Computed values

A gain peak (mostly the B-O stretch of O bonded to B and Hf) in the infrared difference spectrum (after less before, reacting groups only, field normal to the surface, 20 cm-1 line width) of the step B-O-H* + Hf(NMe2)4 → B-O-Hf(NMe2)3* + HNMe2 (earlier: BCl3 binds at O-H and loses Cl as HCl, then H2O replaces the grafted group's Cl with OH, releasing HCl (twice)) on α-cristobalite SiO2(101) with 4.9 single silanols per nm² (1.6 nm² cell) was studied in r²SCAN+rVV10 (remark: not checked against measurements; the product may have lower forms), where its IR band strength gained per cell, quoted for a single line with the same peak height equals 160 km/mol.

A Zn atom (bonded to 4 O; 2.61 Å from the defect) (the lower in coupling of 2 such) at an O vacancy holding two H (charge +2; as one H on metal and a hydroxyl; the missing O was bonded to 3 In and 1 Zn; nearest metals In at 2.0 Å, Zn at 2.3 Å, In at 2.4 Å, In at 2.8 Å and Zn at 2.8 Å) in amorphous indium gallium zinc oxide with an atomic ratio of In:Ga:Zn = 2:1:3 was studied in LAK on r²SCAN geometries (remark: such values missed their lab check; a learned potential made the glass), where its ⁶⁷Zn quadrupole coupling C_Q (eQV_zz/h) equals -10.4 MHz.